First-principles data

GGA-PBEsol predicts that ZrRuCoGa (space group F-43m, cubic) (remark: without LO-TO splitting) has a highest zone-center phonon of 229 cm⁻¹.
GGA-PBEsol gives SrZn2O3 (space group Immm, orthorhombic) (remark: without LO-TO splitting) a highest zone-center phonon of 580 cm⁻¹.
GGA-PBEsol predicts that UCoGa5 (space group P4/mmm) (remark: without LO-TO splitting) has a highest zone-center phonon of 265 cm⁻¹.
PET-OMat-S (machine-learned potential) gives V2AlN (space group P63/mmc, hexagonal) (remark: without LO-TO splitting) a highest zone-center phonon of 586 cm⁻¹.
WC predicts that In2Ge (space group Fm-3m, cubic) (remark: without LO-TO splitting) has a highest zone-center phonon of 120 cm⁻¹.
PET-OMat-S (machine-learned potential) gives ordered AlP0.5As0.25Sb0.25 (space group P3m1, trigonal) (remark: without LO-TO splitting) a highest zone-center phonon of 421 cm⁻¹.
SevenNet-l3i5 (machine-learned potential) gives V2Ni7 (space group C2/m, monoclinic) (remark: without LO-TO splitting) a highest zone-center phonon of 407 cm⁻¹.
MACE-MPA-0 (machine-learned potential) predicts that HfZr2VN4 (space group C2, monoclinic) (remark: without LO-TO splitting) has a highest zone-center phonon of 559 cm⁻¹.
GGA-PBEsol gives BaIn3 (space group Pm-3m, cubic) (remark: without LO-TO splitting) a highest zone-center phonon of 121 cm⁻¹.
GGA-PBEsol predicts that Pd2Cu13 (space group P-1, triclinic) (remark: without LO-TO splitting) has a highest zone-center phonon of 248 cm⁻¹.
GGA-PBEsol gives MoAgCl6 (space group R-3, rhombohedral) (remark: without LO-TO splitting) a highest zone-center phonon of 355 cm⁻¹.
GGA-PBEsol predicts that YAuO2 (space group P63/mmc, hexagonal) (remark: without LO-TO splitting) has a highest zone-center phonon of 684 cm⁻¹.
Experimentally, unstrained Si (Fd-3m) has a highest zone-centre phonon of 520 cm⁻¹ (Raman scattering). GGA-PBEsol predicts that silicon (space group C2/m, monoclinic) ((010) in-plane biaxial strain of +3.6%) (remark: without LO-TO splitting) has a highest zone-center phonon of 496 cm⁻¹.
SevenNet-l3i5 (machine-learned potential) predicts that Pb2HfNbO6 (space group Fm-3m, cubic) (remark: without LO-TO splitting) has a highest zone-center phonon of 739 cm⁻¹.
EAM (force field) gives NiAgAl2 (space group Fm-3m) (remark: without LO-TO splitting) a highest zone-center phonon of 216 cm⁻¹.
PET-OMat-S (machine-learned potential) predicts that K2PtI3Br (space group Amm2, orthorhombic) (remark: without LO-TO splitting) has a highest zone-center phonon of 197 cm⁻¹.